Simulation summary

1. an O vacancy with added H near the interface of amorphous HfO2 on amorphous InGaZn4O7, 0.6 Å into the amorphous InGaZn4O7 from interface 1: DFT (r2SCAN) (remark: one site in one model; the passivant doesn't stay bonded at the defect; its depth differs with its charge; this method missed its lab check) O-H bond length (charge state +3) 0.977 Å, harmonic O-H stretch wavenumber (charge state +3) 3539 cm-1, anharmonic O-H stretch wavenumber (charge state +3) 3313 cm-1, harmonic O-D stretch wavenumber (charge state +3) 2577 cm-1, anharmonic O-D stretch wavenumber (charge state +3) 2457 cm-1
2. W on In's site with added H near the interface of amorphous Al2O3 on bixbyite In2O3(001), 6.6 Å into the bixbyite In2O3 from interface 1: DFT (r2SCAN) (remark: one site in one model; the passivant doesn't stay bonded at the defect; this method missed its lab check) O-H bond length (charge state +4) 0.973 Å, harmonic O-H stretch wavenumber (charge state +4) 3585 cm-1, anharmonic O-H stretch wavenumber (charge state +4) 3365 cm-1, harmonic O-D stretch wavenumber (charge state +4) 2610 cm-1, anharmonic O-D stretch wavenumber (charge state +4) 2493 cm-1
3. oxygen vacancy with incorporated hydrogen near the interface between amorphous HfO2 and the amorphous In2O3 beneath it, 1.0 Å into the amorphous HfO2 from interface 1: DFT (r2SCAN) (remark: one site in one model; the passivant doesn't stay bonded at the defect; its depth differs with its charge; this method missed its lab check) O-H bond length (charge state +3) 0.983 Å, harmonic O-H stretch wavenumber (charge state +3) 3354 cm-1, anharmonic O-H stretch wavenumber (charge state +3) 3056 cm-1, harmonic O-D stretch wavenumber (charge state +3) 2442 cm-1, anharmonic O-D stretch wavenumber (charge state +3) 2285 cm-1
4. Al on Ga's site with added H near the interface of amorphous SiO2 on amorphous InGaZnO4, 6.4 Å into the amorphous InGaZnO4 from interface 1: DFT (r2SCAN) (remark: one site in one model; this method missed its lab check) O-H bond length (charge state +1) 1.030 Å, harmonic O-H stretch wavenumber (charge state +1) 2450 cm-1, harmonic O-D stretch wavenumber (charge state +1) 1783 cm-1
5. Sn_Ga with added H near the a-Al2O3/a-InGa3Zn2O8 interface, 6.3 Å into the amorphous InGa3Zn2O8 from interface 1: DFT (r2SCAN) (remark: one site in one model; its depth differs with its charge; this method missed its lab check) O-H bond length (charge state +2) 1.000 Å, harmonic O-H stretch wavenumber (charge state +2) 2999 cm-1, anharmonic O-H stretch wavenumber (charge state +2) 2583 cm-1, harmonic O-D stretch wavenumber (charge state +2) 2183 cm-1, anharmonic O-D stretch wavenumber (charge state +2) 1968 cm-1
6. oxygen vacancy with incorporated hydrogen near the interface between amorphous Al2O3 and the amorphous InGaZnO4 beneath it, 0.6 Å into the amorphous Al2O3 from interface 1: DFT (r2SCAN) (remark: one site in one model; the passivant doesn't stay bonded at the defect; its depth differs with its charge; this method missed its lab check) O-H bond length (charge state +3) 0.975 Å, harmonic O-H stretch wavenumber (charge state +3) 3591 cm-1, anharmonic O-H stretch wavenumber (charge state +3) 3402 cm-1, harmonic O-D stretch wavenumber (charge state +3) 2614 cm-1, anharmonic O-D stretch wavenumber (charge state +3) 2513 cm-1
7. gaseous HO2⁺, triplet, cation of: hydroperoxyl radical: ωB97X-D3(BJ) O-H bond length 1.017 Å, O-O distance 1.217 Å, H-O-O angle 114 degrees
8. O dangling bond (backed by one Si) with added H near the interface of SiO2 on Si0.75Ge0.25(110) strained to Si, 5.8 Å into the amorphous SiO2 from interface 1: DFT (r2SCAN) (remark: one site in one model; this method missed its lab check) O-H bond length (charge state 0) 0.959 Å, harmonic O-H stretch wavenumber (charge state 0) 3857 cm-1, anharmonic O-H stretch wavenumber (charge state 0) 3689 cm-1, harmonic O-D stretch wavenumber (charge state 0) 2808 cm-1, anharmonic O-D stretch wavenumber (charge state 0) 2718 cm-1
9. O dangling bond (back-bonded to two Al atoms) with added H near the amorphous Al2O3/monolayer MoS2 interface, 1.8 Å into the amorphous Al2O3 from interface 1: r²SCAN+rVV10 (remark: one site in one model; this method missed its lab check) O-H bond length (charge state 0) 0.969 Å, harmonic O-H stretch wavenumber (charge state 0) 3694 cm-1, anharmonic O-H stretch wavenumber (charge state 0) 3505 cm-1, harmonic O-D stretch wavenumber (charge state 0) 2690 cm-1, anharmonic O-D stretch wavenumber (charge state 0) 2589 cm-1
10. a C dangling bond (backed by three C, a C on a Si site of the top layer) with added OH near the interface of SiO2 on the polar faces of 4H-SiC (model 4), 1.1 Å into the 4H-SiC from interface 1, the Si face, (0001), of 4H-SiC against SiO2: DFT (r2SCAN) (remark: one site in one model; this method missed its lab check) O-H bond length (charge state 0) 0.967 Å, harmonic O-H stretch wavenumber (charge state 0) 3698 cm-1, anharmonic O-H stretch wavenumber (charge state 0) 3509 cm-1, harmonic O-D stretch wavenumber (charge state 0) 2692 cm-1, anharmonic O-D stretch wavenumber (charge state 0) 2591 cm-1
11. Al_Zn with added H near the a-Al2O3/a-InGaZn4O7 interface, 6.7 Å into the amorphous InGaZn4O7 from interface 1: DFT (r2SCAN) (remark: one site in one model; this method missed its lab check) O-H bond length (charge state +2) 0.992 Å, harmonic O-H stretch wavenumber (charge state +2) 3171 cm-1, anharmonic O-H stretch wavenumber (charge state +2) 2803 cm-1, harmonic O-D stretch wavenumber (charge state +2) 2308 cm-1, anharmonic O-D stretch wavenumber (charge state +2) 2118 cm-1
12. H at an interstitial site in a-Ga2O3, charge 0, as a hydroxyl whose O is bonded to Ga at 1.89 Å, Ga at 2.11 Å, with the next O 2.61 Å from H: DFT (r2SCAN) (remark: a learned potential made the glass) O-H bond length 0.978 Å, Bader charge of H 0.56 e
13. Si dangling bond (backed by two Si and one O) with added OH near the interface of La-doped HfO2/SiO2 on Si(001), 0.4 Å into the Si from interface 4, the lower (001) face of Si against SiO2: DFT (r2SCAN) (remark: one site in one model; this method missed its lab check) O-H bond length (charge state 0) 0.962 Å, harmonic O-H stretch wavenumber (charge state 0) 3803 cm-1, anharmonic O-H stretch wavenumber (charge state 0) 3629 cm-1, harmonic O-D stretch wavenumber (charge state 0) 2769 cm-1, anharmonic O-D stretch wavenumber (charge state 0) 2676 cm-1
14. Si dangling bond (backed by two Si and one O) with added OH near the interface of HfO2 on Si(001), 0.5 Å into the Si from interface 1, the upper (001) face of Si against HfO2: DFT (r2SCAN) (remark: one site in one model; this method missed its lab check) O-H bond length (charge state 0) 0.975 Å, harmonic O-H stretch wavenumber (charge state 0) 3542 cm-1, anharmonic O-H stretch wavenumber (charge state 0) 3303 cm-1, harmonic O-D stretch wavenumber (charge state 0) 2579 cm-1, anharmonic O-D stretch wavenumber (charge state 0) 2453 cm-1
15. gaseous HONO, name: nitrous acid: ωB97X-D3(BJ) O-H bond length 0.978 Å, shortest N-O bond length 1.177 Å, longest N-O bond length 1.367 Å
16. W_Ga with added H near the a-HfO2/a-InGa3Zn2O8 interface, 5.8 Å into the amorphous InGa3Zn2O8 from interface 1: DFT (r2SCAN) (remark: one site in one model; this method missed its lab check) O-H bond length (charge state +4) 0.999 Å, harmonic O-H stretch wavenumber (charge state +4) 3050 cm-1, anharmonic O-H stretch wavenumber (charge state +4) 2658 cm-1, harmonic O-D stretch wavenumber (charge state +4) 2221 cm-1, anharmonic O-D stretch wavenumber (charge state +4) 2018 cm-1
17. SiO2 on Si(001), model 3, Si dangling bond (backed by three Si, a centre of the Pb family) with added OH near the interface, 0.9 Å into the Si from interface 1: DFT (r2SCAN) (remark: one site in one model; this method missed its lab check) O-H bond length (charge state 0) 0.971 Å, harmonic O-H stretch wavenumber (charge state 0) 3575 cm-1, anharmonic O-H stretch wavenumber (charge state 0) 3314 cm-1, harmonic O-D stretch wavenumber (charge state 0) 2603 cm-1, anharmonic O-D stretch wavenumber (charge state 0) 2465 cm-1
18. Ti_In with added H near the a-Al2O3/a-In3GaZn2O8 interface, 2.3 Å into the amorphous In3GaZn2O8 from interface 1: DFT (r2SCAN) (remark: one site in one model; this method missed its lab check) O-H bond length (charge state +2) 0.973 Å, harmonic O-H stretch wavenumber (charge state +2) 3630 cm-1, anharmonic O-H stretch wavenumber (charge state +2) 3439 cm-1, harmonic O-D stretch wavenumber (charge state +2) 2642 cm-1, anharmonic O-D stretch wavenumber (charge state +2) 2541 cm-1
19. a Ga dangling bond (backed by three N) with added OH near the interface of SiO2 on the polar faces of GaN, 0.7 Å into the GaN from interface 1, the Ga face, (0001), of GaN against SiO2: DFT (r2SCAN) (remark: one site in one model; the defect moves or rebonds away from this site; this method missed its lab check) O-H bond length (charge state +2) 0.987 Å, harmonic O-H stretch wavenumber (charge state +2) 3238 cm-1, anharmonic O-H stretch wavenumber (charge state +2) 2920 cm-1, harmonic O-D stretch wavenumber (charge state +2) 2357 cm-1, anharmonic O-D stretch wavenumber (charge state +2) 2190 cm-1
20. O vacancy plus added H and F near the interface between amorphous HfO2 and the amorphous In3GaZn2O8 beneath it, 0.1 Å into the amorphous HfO2 from interface 1: DFT (r2SCAN) (remark: one site in one model; this method missed its lab check) O-H bond length (charge state +2) 0.969 Å, harmonic O-H stretch wavenumber (charge state +2) 3675 cm-1, anharmonic O-H stretch wavenumber (charge state +2) 3491 cm-1, harmonic O-D stretch wavenumber (charge state +2) 2675 cm-1, anharmonic O-D stretch wavenumber (charge state +2) 2577 cm-1
21. O dangling bond (back-bonded to two Hf atoms) with added H near the amorphous HfO2/monolayer WSe2 interface, 1.0 Å into the amorphous HfO2 from interface 2: r²SCAN+rVV10 (remark: one site in one model; this method missed its lab check) O-H bond length (charge state 0) 0.979 Å, harmonic O-H stretch wavenumber (charge state 0) 3524 cm-1, anharmonic O-H stretch wavenumber (charge state 0) 3317 cm-1, harmonic O-D stretch wavenumber (charge state 0) 2566 cm-1, anharmonic O-D stretch wavenumber (charge state 0) 2456 cm-1
22. Si dangling bond (backed by two Ge and one Si) with added OH near the interface of HfO2/SiO2 on Si0.75Ge0.25(001) strained to Si, 0.6 Å into the Si0.75Ge0.25 from interface 4, the lower (001) face of Si0.75Ge0.25 against SiO2: DFT (r2SCAN) (remark: one site in one model; this method missed its lab check) O-H bond length (charge state 0) 0.963 Å, harmonic O-H stretch wavenumber (charge state 0) 3779 cm-1, anharmonic O-H stretch wavenumber (charge state 0) 3602 cm-1, harmonic O-D stretch wavenumber (charge state 0) 2751 cm-1, anharmonic O-D stretch wavenumber (charge state 0) 2657 cm-1
23. Si dangling bond (backed by two N and one O) with added OH near the interface of Si2N2O on Si(001), 3.5 Å into the amorphous Si2N2O from interface 1: DFT (r2SCAN) (remark: one site in one model; this method missed its lab check) O-H bond length (charge state 0) 0.971 Å, harmonic O-H stretch wavenumber (charge state 0) 3522 cm-1, anharmonic O-H stretch wavenumber (charge state 0) 3251 cm-1, harmonic O-D stretch wavenumber (charge state 0) 2564 cm-1, anharmonic O-D stretch wavenumber (charge state 0) 2421 cm-1
24. gaseous Hhfac, name: hexafluoroacetylacetone (enol): ωB97X-D3(BJ) O-H bond length 0.995 Å, C-H bond length 1.088 Å
25. gaseous Hthd, name: 2,2,6,6-tetramethyl-3,5-heptanedione (enol): ωB97X-D3(BJ) O-H bond length 1.009 Å
26. O-deficient site (V_O) with 2 H added, close to the a-Al2O3/a-SiO2 interface, 2.1 Å into the amorphous Al2O3 from interface 1: DFT (r2SCAN) (remark: one site in one model; this method missed its lab check) O-H bond length (charge state +2) 0.998 Å, harmonic O-H stretch wavenumber (charge state +2) 3135 cm-1, anharmonic O-H stretch wavenumber (charge state +2) 2791 cm-1, harmonic O-D stretch wavenumber (charge state +2) 2282 cm-1, anharmonic O-D stretch wavenumber (charge state +2) 2103 cm-1